Simulation summary

1. Au3Sn (Fm-3m): PET-MAD-S 1.6 (machine-learned potential) single-crystal elastic constant C11 84.03 GPa, single-crystal elastic constant C12 108.0 GPa, single-crystal elastic constant C44 13.77 GPa
2. C16H4Cl4N4 (P-1): HSE06+D3 largest Cl–ligand distance in the first coordination shell 1.705 angstrom
3. C6H3I2NSe3 (P-1): HSE06+D3 V/N 19 Å³/atom
4. Al7P2Bi3Sb2 (Cm): DFT-HSE06 calculated VBM–CBM gap 0.7 eV
5. MgZn2Cl6 (C2/m), -1.5% biaxial strain in the (001) plane: r2SCAN+rVV10 E_strain 1.763 meV per atom, average of the two in-plane principal stresses (tension taken as positive) -0.888 GPa
6. Na2Zn2AsP (P-4m2): DFT-PBEsol bulk modulus 52 GPa
7. VCo3 (P63/mmc), (0001) plane strained biaxially by -3%: DFT-HSE06 calculated VBM–CBM gap 0.0 eV
8. MnAu2Ag6 (P-1): DFT-PBEsol E_form 0.0 eV per atom
9. Mg4Zn3O7 (R-3m): MACE-MPA-0 (machine-learned potential) V/N 10 Å³/atom
10. C11H17NO3 (P1), at 2 GPa: HSE06+D3(BJ) calculated minimum direct energy gap 5.813 eV
11. HfTa2N (Cmc21): MACE-MPA-0 (machine-learned potential) (remark: doubtful: it relaxed to a cell whose proportions differ from the given one's by over 8%) Hill-averaged shear modulus GH 73.59 GPa, modulus of elasticity (Hill average) 198.6 GPa, Poisson's ratio (Hill) 0.350, isotropic aggregate VP 4.651 km s⁻¹, transverse elastic wave velocity in the polycrystal 2.237 km s⁻¹, Debye temperature from elastic constants 299.3 K
12. PbBi2Te2Se2 (P2/m), +3% axial strain along [100] at fixed cross-section: r2SCAN+rVV10 calculated minimum direct energy gap 0.647 eV